First-principles data

| formula | space group | case | functional | mean atomic volume [Å³/atom] |
|---|---|---|---|---|
| Bi$_{3}$Sb$_{5}$ | R3m, no. 160 | (0001) plane strained biaxially by +1.5% | MACE-MPA-0+D3(BJ) (machine-learned potential) | 32.0 |